DFT results

| Crystal | Symmetry | Theory | Result | measured |
|---|---|---|---|---|
| YVO4 | I41/amd | r2SCAN meta-GGA | α<sub>V</sub>/3 at 300 K (r2SCAN, full QHA) 3.6 10⁻⁶/K; r²SCAN fraction of the positive part of CTE(300 K) compensated by modes with γ<sub>i</sub> < 0 28 % | linear thermal expansion coefficient 7.3 10⁻⁶/K |
| Tl<sub>4</sub>PbBi<sub>3</sub> | Pmm2 | r2SCAN meta-GGA | volume per atom 31.8 Å^3/atom | - |
| Y3N2S | P-3m1 | r2SCAN meta-GGA | enthalpy of formation -2.06 eV atom⁻¹ | - |
| MgTa<sub>3</sub>N<sub>4</sub> | P6<sub>3</sub>/mmc | r2SCAN meta-GGA | bulk modulus 293 GPa | - |